First-principles data

Crystal, Case, Theory, Remark, Result
elementary step BH₂OH* + * → BHOH* + H* on Ru(0001), -, harmonic transition-state theory on rev-vdW-DF2, this method missed its lab check on barriers, log10 of the reactive uptake coefficient per gas-surface collision at T = 300 °C 0.0
reaction Cu(acac)2* → Cu(acac)* + acac* on Al-terminated θ-CuAl2(001), acac: acetylacetonate, harmonic transition-state theory on r²SCAN+rVV10//rev-vdW-DF2, the same calculation in rev-vdW-DF2 missed its lab check on barriers; the saddle has no imaginary mode on a rigid slab; the surface itself rearranges; it probably has a faster way to split, log10 of the reactive uptake coefficient per gas-surface collision at T = 300 °C 0.0
"bond-breaking step MoO₂Cl₂* → MoO₂Cl* + Cl* on oxygen-precovered molybdenum (110), 10.7 O nm⁻²", slab cell with a surface area of 1.12 nm², harmonic transition-state theory on r²SCAN+rVV10//rev-vdW-DF2, "the same calculation in rev-vdW-DF2 missed its lab check on clean surfaces' barriers; the layer has a lower arrangement that the search missed; the barrier may be far too high, as the path may not begin at the reactant's lowest pose; the layer rearranges into a higher form than its reference, and a lower one may exist; no saddle was found on the path; may be too fast, as any rise to the separated fragments isn't counted", "log10 of the probability of reaction per impinging gas molecule at 300 °C, provided the layer does not block it 0.0"
RhCl(PF₃)₂(a) → Rh(PF₃)₂(a) + Cl(a) on the Rh(111) surface with a preadsorbed chlorine density of 2.5 atoms/nm², slab cell with a surface area of 1.57 nm², harmonic transition-state theory on optB88-vdW//rev-vdW-DF2, "the same calculation in rev-vdW-DF2 missed its lab check on clean surfaces' barriers; may be too fast, as any rise to the separated fragments isn't counted", "log10 of the probability of reaction per impinging gas molecule at 300 °C, provided the layer does not block it 0.0"
reaction Ir(EtCp)(cod)* → Ir(cod)* + (EtCp)* on Ir(111) precovered with 3.7 NH per nm², "1.61 nm² cell, cod: 1,5-cyclooctadiene", harmonic transition-state theory on r²SCAN+rVV10//rev-vdW-DF2, "the same calculation in rev-vdW-DF2 missed its lab check on clean surfaces' barriers; the search may have missed a lower arrangement of the layer; any barrier to entering the layer is left out; the saddle is mainly another motion than the bond's breaking; may be too fast, as any rise to the separated fragments isn't counted", "log10 of the probability of reaction per impinging gas molecule at 300 °C, provided the layer does not block it -4.4"
"dissociation of adsorbed MoO₂Cl₂ into adsorbed MoO₂Cl and Cl on O-covered, Si-terminated tetragonal MoSi₂(112) (7.3 O nm⁻²)", slab cell with a surface area of 1.24 nm², harmonic transition-state theory on rev-vdW-DF2, "this method missed its lab check on clean surfaces' barriers; the layer has a lower arrangement that the search missed; the surface itself rearranges; may include a further rebuilding of the surface; may be too fast, as any rise to the separated fragments isn't counted", "log10 of the probability of reaction per impinging gas molecule at 300 °C, provided the layer does not block it 0.0"